Computed values

| Compound | Symmetry | System | Theory | Remark | Defect formation energy at mid-gap [eV] |
|---|---|---|---|---|---|
| hexagonal O26 Si4 Sr3 Ta6 | P$\bar{6}$2m | aluminum incorporated on the silicon sublattice (Al$_\text{Si}$), under the most favorable growth conditions for the defect | r2SCAN with HSE06 band edges | further charges may be stable | 0.72 |
| bixbyite In$_{2}$O$_{3}$ | - | interstitial chromium (Cr$_\text{i}$), under the most favorable growth conditions for the defect | r2SCAN with HSE06 band edges | further charges may be stable | -0.94 |